DFT results

r2SCAN meta-GGA predicts that tetragonal FeZn (P4/mmm) has a density of 8.04 g/cm³, a cohesive energy of 3.08 eV/atom and a states at Fermi level of 0.396 per eV per atom.

r2SCAN meta-GGA predicts that cubic Ti8N (Fm-3m) has a shear modulus of 57 GPa and a Young's modulus of 148 GPa.

r2SCAN meta-GGA predicts that orthorhombic MgAl(PO4)F2 (Pna2_1) has a formation energy of -3.17 eV per atom.

r²SCAN+DMFT at 600 K with a fixed double counting, paramagnetic gives monoclinic Ta6Co6Si (Cm) a paramagnet's gap by DMFT of 0.0 eV, a mass enhancement by DMFT of 1.20, an electronic heat capacity coefficient γ by DMFT, per formula unit of 36.4 mJ/(mol K²), a largest instantaneous local moment along one axis by DMFT of 1.45 μB and a paramagnet's largest lasting local moment along one axis by DMFT of 0.20 μB.

r2SCAN meta-GGA predicts that monoclinic Ta3O4N (C2/m) has a largest atomic moment of 0.38 μB, a magnetisation of 0.11 T, a size of the spin polarisation at Fermi level of 48 % and a lead of parallel spins over the best other order of 8 meV per magnetic atom.

r2SCAN meta-GGA predicts that orthorhombic In2WN4 (Pmma) has a volume of 13.4 Å³ per atom.

rev-vdW-DF2 gives monoclinic Bi4PoTe4Se (C2/m) a density of 7.91 g/cm³, an energy above competing phases of 21 meV/atom and a states at Fermi level of 0.00 per eV per atom.

r²SCAN+U+rVV10 predicts that monoclinic NiFe2Cl6 (C2/c) has a volume of 21.0 Å³ per atom.